Computed values

RuIrO4 (Cmmm), neutral O interstitial, 24-atom cell / r²SCAN / greatest distance moved by any host atom: 0.625 Å